Computed values

According to r2SCAN on HSE06 geometries, a defect pair of Si substituting for Al and Zr substituting for Al (Si_Al–Zr_Al) in wurtzite AlN (space group P6_3mc) (charge +1, spin 1/2, about C1 symmetry, nucleus: Al with 4 N at 1.88 to 1.90 Å, 3.28 Å from the atom with the most spin) has a ²⁷Al nuclear quadrupole coupling constant (NQCC) of -1.71 MHz and a spin density integrated over the atom's Voronoi cell of 0.009 electrons.